Calculated properties

According to r2SCAN, Br trapped at a vacancy of Rh in Rh1 Si1 in Pnma (Br coordinated by 6 Si and 1 Rh) has a net Bader charge of bromine of -0.67 e and a Br Bader volume of 19.1 Å^3.